Simulation summary

## S at the Σ5 (310)[001] symmetric tilt grain boundary in bcc Mo, interstitial, 3.19 solute atoms per nm²
r2SCAN results
remark: the solute changed the boundary's structure
shortest S-Mo distance: 2.39 Å
Bader charge of the S solute: -1.35 e
expansion normal to the boundary, relative to the clean one: 0.30 Å